InGaZnO4 (amorphous, low density, 5.53 g/cm³), O atom (neighbours Ga at 1.83 Å (which has 4 O), In at 2.07 Å (5 O), In at 2.27 Å (5 O); 2.6 Å from the defect) at interstitial H (charge -1; as H on metal; nearest metals In at 1.9 Å, In at 2.0 Å, In at 3.6 Å, In at 3.7 Å and In at 3.7 Å) | r2SCAN meta-GGA (remark: such values missed their lab check; a learned potential made the glass; usually not the lowest form at this charge) | ¹⁷O quadrupolar coupling constant C_Q: 3.69 MHz | quadrupolar asymmetry parameter η_Q: 0.71